Crystal & Case & Functional & Remark & Initial-state O 1s binding-energy shift (relative to its element's mean in the defect-free film) [eV] & Initial-state O 1s binding-energy shift (relative to the same atom without the defect) [eV] \\
\hline
InGaZnO$_4$ in the amorphous phase & O atom (bonded to 1 In, 1 Ga and 1 Zn; 2.74 Å from the defect) at interstitial H (charge -1; as a hydroxyl; nearest metals Ga at 2.4 Å, In at 2.6 Å, Ga at 2.7 Å, Zn at 2.8 Å and In at 3.3 Å) & r²SCAN & not checked against measurements; a learned potential made the glass; it may ionize in a larger cell; metals trap two of the electrons, and in HSE06 such forms are almost never as stable as charge +1; without the cell's charged background, about 0.2 eV higher per unit of positive charge; with the core hole its sign may differ & -0.46 & -0.22 \\